Computed values

According to RPA@r2SCAN, NbAlC in P4/nmm has a formation enthalpy of -0.3 eV per atom.
According to PBEsol+D3, ordered Ba0.5Sr0.5O2 in No. 65 has a formation enthalpy of -2.2 eV per atom.
At the hybrid DFT (HSE06) level, ordered CdS0.2Se0.8 in No. 160 (remark: doubtful: it includes the strain energy of another functional's geometry) shows a formation enthalpy of -0.8 eV per atom.
At the r2SCAN+SOC level, TiSb2Rh9 in No. 164 shows a formation enthalpy of -0.4 eV per atom.
At the rMS-RPBEl level, Cs3Au2Cl2Br3 in No. 139 shows a formation enthalpy of -1.0 eV per atom.
As measured, Ag2ZnGeS4 (phase not stated) has a formation enthalpy of -449.2 kJ/mol (298 K). At the PET-OMAD-S (machine-learned potential) level, Ag2ZnGeS4 in I-42m shows a formation enthalpy of -0.4 eV per atom.
According to DFT (LDA), the iridium gallium germanide IrGaGe in No. 216 has a formation enthalpy of -0.3 eV per atom.
According to SevenNet-l3i5 (machine-learned potential), intermetallic Mg3TaNb2Pt6 in No. 65 has a formation enthalpy of -0.7 eV per atom.
According to WC, intermetallic AuGa in No. 141 has a formation enthalpy of -0.1 eV per atom.
According to PET-MAD-S 1.6 (machine-learned potential), Ga2S2Te in No. 9 has a formation enthalpy of -0.7 eV per atom.
According to DFT (PBEsol), the calcium scandium tantalum oxide Ca2ScTaO6 in No. 148 has a formation enthalpy of -3.3 eV per atom.
According to DFT (PBEsol), BePbPAs in No. 24 has a formation enthalpy of 0.0 eV per atom.